Calculated properties

PBE predicts that CoCuIn3 (space group P3m1, No. 156) (+1% biaxial strain in the (11-20) plane) has an out-of-plane strain normal to (11-20) of -0.887 %.